DFT results

* Si_P in free-standing monolayer phosphorene: rev-vdW-DF2 (remark: such values missed their lab check) acceptor level (-/0) above Ev 0.66 eV, acceptor level (-/0) below Ec 0.12 eV, (0/-1) charge transition level relative to the vacuum level -4.50 eV
* a shorted capacitor of polar (Pca21) ZrO2 (111) between Ru(0001) electrodes, 6 cation planes thick, hcp Ru strained to fit the film, abrupt single-domain model, polarization counted from cubic fluorite, planes counted from the interface that the polarization points away from: r2SCAN+rVV10 (remark: not checked against measurements) DOS at the Fermi level in cation layer 1 0.088 per eV per cation, DOS at the Fermi level in cation layer 2 0.0047 per eV per cation, DOS at the Fermi level in cation layer 3 0.00025 per eV per cation, DOS at the Fermi level in cation layer 4 0.00032 per eV per cation, DOS at the Fermi level in cation layer 5 0.0055 per eV per cation, DOS at the Fermi level in cation layer 6 0.11 per eV per cation
* NH2/NH-terminated β-Si3N4(0001) with 6.0 NH2 nm⁻² and 6.0 NH nm⁻², F atom (bonded to W; one of 6 alike) of intact adsorbed WF6, adsorption density 0.67 nm⁻²: r2SCAN on r2SCAN+rVV10 geometries (remark: less sure, as electrons probably drifted into a level that the hole pulls down) Bader charge of F with the core hole (hole charge included) 0.03 e, Bader electrons gained by the adsorbate upon core-hole creation (overestimates the charge transfer) 0.16
* Ge–O bond breaking by HCl(aq) in the oxide of SiGe modeled as a Ge(OH)2F-OSiH3 cluster, associative mechanism, 3 additional explicit waters, preformed etchant complex at 1 mol/L: PBE0-D3(BJ)/SMD//B3LYP-D4 (remark: this method missed its lab check; in ωB97M-V/SMD it lies below a neighboring minimum, so is no barrier from that side) Gibbs free energy of the second transition state (H transfer) relative to the separated reactants at 25 °C 17.7 kJ mol⁻¹
* C interstitial at the coincidence-lattice interface between Al3Sc(111) and N-terminated TiN(111), 1 solute per 0.87 nm², 1:4 surface unit cell match, twist angle 0°, TiN strain -3.4% and -3.4%: RPBE (remark: the same calculation in r2SCAN missed its lab check; an idealized interface, with no sites tried inside the TiN; the conductor would break within itself first) Δ(2γ_int) per solute atom in the Rice-Wang model, solute on the TiN fracture surface (negative = embrittling) -1.06 eV
* gas-phase reaction SiF4 + N2H4 → SiF3NHNH2 + HF: PW6B95-D3(BJ)//ωB97X-D3(BJ) (remark: the same calculation in ωB97M-V missed its lab check on activation energies) activation enthalpy at 298 K relative to the separated reactants on the singlet surface 101.8 kJ mol⁻¹
* third transition state in the aqueous cleavage of the Si-N bond of Si(NHSiH3)2F-NHSiH3 (a cluster model of silicon nitride) by H2O2 (keeping its O-O bond), 3 further explicit waters, etchant at 1 mol/L, associative path; at this point: Si-N breaks: B3LYP-D4/C-PCM Si-N bond distance (bond to the leaving group) 2.550 Å, imag. freq. (abs. value) 103 cm⁻¹
* CaIr2B2 (Fddd), r2SCAN structure, axes a < b < c: PBEsol + Boltzmann transport with a constant mean free path (remark: the same calculation in r2SCAN missed its lab check; the mean Hall coefficient's sign depends on the scattering that is assumed; so anisotropic that a polycrystal's value can lie far from the mean) weak-field ordinary Hall coefficient at 295 K with the magnetic field along the a axis 17.9 ×10⁻¹⁰ m³/C, initial slope dρ_H/dB of the ordinary Hall resistivity for B ∥ b at 295 K (negative if electron-like) 7.45 ×10⁻¹⁰ m³/C, weak-field ordinary Hall constant at 295 K for a c-axis field (positive if hole-like) -9.65 ×10⁻¹⁰ m³/C, orientation-averaged normal Hall coefficient at 295 K (low field, negative for n-type conduction) 5.24 ×10⁻¹⁰ m³/C